hydroxylated monoclinic HfO$_{2}$ ($\bar{1}$11) facet with 2.3 terminal OH and 2.3 μ-OH groups per nm², surface O atom (bonded to 3 Hf, and to Hf of the adsorbate; 1.1 Å below the adsorbate-free surface's top heavy atom) beside the adsorbed product of the step O-Hf(C5H5)(NMe2)2* + O → O-Hf(C5H5)(NMe2)(NMeCH2)* + OH (earlier: HfCp(NMe2)3 binds at O-H and loses NMe2 as HNMe2), coverage 0.76 per nm² by r2SCAN on r2SCAN+rVV10 geometries (remark: the product may have lower forms) → ground-state QTAIM charge of O -1.36 e, final-state Bader charge of O, including the core-hole charge -0.83 e